1. FeVO(PO$_{4}$) (C2/c, no. 15): r2SCAN+U maximum local moment m$_{max}$ 3.52 μ_B, saturation magnetization 0.26 T, energy advantage of parallel spin alignment over the best alternative arrangement -4 meV per magnetic atom